| crystal | space group | case | method | remark | least vertical distance from the electrons' band to the next, near its edge, in HSE06, up to 5 eV [eV] |
|---|---|---|---|---|---|
| BaSn2O5 | Cmce | - | HSE06 | - | 0.75 |
| Ga2 Ge1 N4 Zn1 | No. 121 | - | HSE06 | - | 1.38 |
| InVO<sub>4</sub>-V | - | - | HSE06 | - | 0.55 |
| Nd1 S2 Tl1 | No. 166 | carriers: electrons | HSE06 | without spin-orbit coupling | 0.29 |
| Ba8 O24 Sb4 Zr3 | No. 139 | - | HSE06 | - | 0.57 |
| Bi2 O6 Sr1 | No. 162 | - | HSE06 | - | 2.43 |
| O11 Sb2 Zr4 | No. 15 | - | HSE06 | - | 0.00 |
| O12 Sc6 Te1 | No. 148 | - | HSE06 | - | 0.93 |
| As1 O3 Tl1 | No. 148 | - | HSE06 | - | 0.68 |
| Ga1 Gd3 O6 | No. 36 | carriers: electrons | HSE06 | without spin-orbit coupling | 0.96 |
| gamma-Mg<sub>2</sub>GeO<sub>4</sub> | - | - | HSE06 | - | 1.55 |
| Ca3Al2P4 | C2/c | carriers: electrons | HSE06 | - | 0.17 |
| Bi2 La4 O9 | No. 1 | carriers: electrons | HSE06 | - | 0.24 |
| O4 Sr1 Tm2 | No. 62 | - | HSE06 | without spin-orbit coupling | 0.48 |
| scheelite-type HfGeO<sub>4</sub> | - | - | HSE06 | - | 0.67 |
| Bi3 O7 Ta1 | No. 20 | - | HSE06 | - | 0.11 |
| wurtzite-derived Zn<sub>3</sub>WN<sub>4</sub> | - | - | HSE06 | - | 0.02 |
| Be2 N3 P1 | No. 36 | - | HSE06 | - | 0.27 |
| Ca1 O9 Sr2 Ti3 | No. 123 | carriers: electrons | HSE06 | - | 0.00 |
| Ca1 O6 V2 | No. 12 | - | HSE06 | - | 0.01 |
| CaMgGe2O6 | C2/c | - | HSE06 | - | 2.06 |
| As2 Ba1 O8 Sn1 | No. 12 | - | HSE06 | - | 2.45 |
| Sr3Zr2O7 | I4/mmm | - | HSE06 | - | 0.17 |
| HgGeN2 | Pna21 | - | HSE06 | - | 2.76 |